Computed values

Within r2SCAN+U+rVV10, KSrCrCl6 (space group P-31c) is found to have a size of the Sr NMR quadrupolar coupling CQ of 33.9 MHz, a highest pure quadrupole resonance frequency of strontium of 5.65 MHz, an electric field gradient Vzz at Cr of -0.172 ×10²¹ V/m², an asymmetry parameter of the electric field gradient at Cr of 0.00, a size of the Cr NMR quadrupolar coupling CQ of 0.625 MHz and a highest pure quadrupole resonance frequency of chromium of 0.312 MHz.
Al2Pd2Ba (space group I4/mmm, No. 139) was studied in r²SCAN, where its size of the Pd NMR quadrupolar coupling CQ equals 8.06 MHz, its highest pure quadrupole resonance frequency of palladium equals 2.42 MHz, its electric field gradient Vzz at Al equals -0.80 ×10²¹ V/m², its asymmetry parameter of the electric field gradient at Al equals 0.00, its size of the Al NMR quadrupolar coupling CQ equals 2.83 MHz and its highest pure quadrupole resonance frequency of aluminum equals 0.848 MHz.
Within r2SCAN+U, TiInRbF6 (space group Cm, No. 8) is found to have a size of the In NMR quadrupolar coupling CQ of 118 MHz, a highest pure quadrupole resonance frequency of indium of 19.7 MHz, an electric field gradient Vzz at Ti of 0.87 ×10²¹ V/m², an asymmetry parameter of the electric field gradient at Ti of 0.97, a size of the Ti NMR quadrupolar coupling CQ of 5.21 MHz and a highest pure quadrupole resonance frequency of titanium of 1.00 MHz.
Pt2Ti2Sr (space group I4/mmm, No. 139) was studied in r²SCAN, where its size of the Ti NMR quadrupolar coupling CQ equals 22.7 MHz and its highest pure quadrupole resonance frequency of titanium equals 4.87 MHz.